First-principles data

Q: What does r²SCAN give for an O atom (bonded to 1 In and 3 Ga; to 1 In and 2 Ga without the defect; 3.44 Å from the defect) at an O vacancy holding one H (charge -1; as H on metal; the missing O was bonded to 1 In, 1 Ga and 2 Zn; nearest metals Ga at 2.0 Å, In at 2.1 Å, Zn at 2.3 Å, Zn at 2.4 Å and In at 3.6 Å) in amorphous InGaZnO4 (remark: such values missed their lab check; a learned potential made the glass; it may ionize in a larger cell; metals trap two of the electrons, and in HSE06 such forms are almost never as stable as charge +1)?
A: The ¹⁷O QCC (C_Q) is -2.08 MHz and the electric-field-gradient (EFG) asymmetry η is 0.88.